{"formula": "BaMn2O6Sr", "sg": "P-6m2, #187", "xc": "r²SCAN", "remark": "not the ground state; doubtful", "hole mass (harmonic mean over directions) [m_e]": 3.117}
{"formula": "CsHg4K3Sb4", "sg": "P2/m, #10", "case": "+4.5% uniaxial strain along [100]", "xc": "GGA-PBE", "lattice constant a [Å]": 8.895, "lattice constant b [Å]": 4.811, "lattice constant c [Å]": 10.87, "density [g/cm³]": 5.494, "mean distance to the nearest neighbour [Å]": 3.203, "shortest distance from Hg to its first shell of neighbours [Å]": 2.865}
{"formula": "Zn4WO7", "sg": "F-43m", "case": "-1% biaxial strain in the (111) plane", "xc": "SevenNet-l3i5 (machine-learned potential)", "energy relative to the unstrained cell [meV/atom]": 1.659, "mean in-plane stress, positive in tension [GPa]": -1.937}
{"formula": "HfSe4Sn", "sg": "Imma, #74", "xc": "GGA-PBEsol", "calculated band gap [eV]": 0.00}
{"formula": "Ru2PAs", "sg": "Pmc21", "xc": "PW91", "calculated band gap [eV]": 0.00}
{"formula": "Cu2InAlO4", "sg": "P-3m1", "xc": "GGA-PBEsol", "remark": "doubtful", "hole mass (harmonic mean over directions) [m_e]": 3.128}
{"formula": "BiCK2O7P", "sg": "P21/m, #11", "case": "+1.5% uniaxial strain along [100]", "xc": "optB88-vdW", "remark": "doubtful", "hole mass (harmonic mean over directions) [m_e]": 1.492}
{"formula": "SSeSn2Te2", "sg": "Pm, #6", "xc": "PET-MAD-S 1.6 (machine-learned potential)", "bulk modulus [GPa]": 22}